First-principles data

Formula, Symmetry, Case, Method, Volume per atom [Å^3/atom]
FeMoCo3Pt3, Pmm2, (2+2) SL, SevenNet-l3i5 (machine-learned potential), 13.3